First-principles data

Q: What does r²SCAN+rVV10 give for CdIn2Br2Cl2 (space group C2/m)?
A: The E_above_hull is 36 meV/atom, the E<sub>coh</sub> per atom is 2.75 eV per atom and the ρ is 4.48 g/cc.